Calculated properties

According to r2SCAN meta-GGA, an O atom (bonded to 3 In; 3.16 Å from the defect) at an O vacancy holding one H (charge +1; as H on metal; the missing O was bonded to 2 In and 2 Zn; nearest metals Zn at 2.0 Å, In at 2.1 Å, In at 2.1 Å, Ga at 3.7 Å and Ga at 3.7 Å) in amorphous mixed oxide of indium, gallium and zinc in the atomic proportions 5:1:6 (remark: such values missed their lab check; a learned potential made the glass; includes a lasting rearrangement of the glass) has a quadrupole coupling C_Q of ¹⁷O of 4.39 MHz and a field-gradient asymmetry η of 0.36.

At the self-consistent HSE06 on r2SCAN+rVV10 geometries level, a ferroelectric Pca2_1 HfO₂(001) film sandwiched between Al(111) electrodes under short-circuit conditions (8 cation layers, mismatch taken up by straining the fcc Al, abrupt interfaces, no domain walls, P = 0 taken at cubic fluorite) (remark: not checked against measurements; the electrode is strained by up to 7.3%; a hybrid is unreliable in the metal) shows an out-of-plane electric field in the film (negative if it opposes the polarization) of 1.3 MV/cm.